Simulation summary

Crystal & Case & Theory & Remark & Transition level above valence band of amorphous InGaZn4O7 (-1/-2) [eV] \\
\hline
oxygen interstitial close to the amorphous Al$_2$O$_3$/amorphous InGaZn$_4$O$_7$ interface & 6.4 Å deep in the amorphous InGaZn$_4$O$_7$ measured from interface #2, number of In bonds 3 for charge 0 e and 3 for charge -2 e & HISS & one site in one model; a metastable level in HSE06; includes a wider rearrangement of the stack; not converged with the cell's size; its depth differs with its charge; the same calculation in HSE06 missed its lab check & 1.91 \\